r2SCAN gives orthorhombic Mg7Si2Sb2 in Cmm2 a total magnetic moment per atom of 0.0 μ_B/atom. r2SCAN predicts that orthorhombic FeGaB in Pnma has a total magnetic moment per atom of 0.0 μ_B/atom. r2SCAN+rVV10 predicts that hexagonal MgB4O7 in P6_122 has a total magnetic moment per atom of 0.0 μ_B/atom. r2SCAN predicts that ZnScO in P-3 (remark: the magnetic order is undecided) has a total magnetic moment per atom of 0.0 μ_B/atom. r2SCAN+rVV10 gives cubic AgPtSe2 in Fd-3m a total magnetic moment per atom of 0.0 μ_B/atom. r2SCAN+rVV10 predicts that hexagonal FeP3N6 in P-62c has a total magnetic moment per atom of 0.4 μ_B/atom. r2SCAN gives triclinic Sr3YFeN4 in P-1 a total magnetic moment per atom of 0.2 μ_B/atom. r2SCAN+rVV10 gives orthorhombic GeSe3S in Ama2 a total magnetic moment per atom of 0.0 μ_B/atom. r2SCAN+rVV10 predicts that FeSc2RuTe6 in Pmn21 has a total magnetic moment per atom of 0.0 μ_B/atom. r2SCAN+rVV10 predicts that VS2 in I-4m2 has a total magnetic moment per atom of 0.3 μ_B/atom. r2SCAN gives Zr2VAl3 in P63/mmc a total magnetic moment per atom of 0.0 μ_B/atom. r2SCAN gives orthorhombic TiGe3 in Cmcm a total magnetic moment per atom of 0.0 μ_B/atom.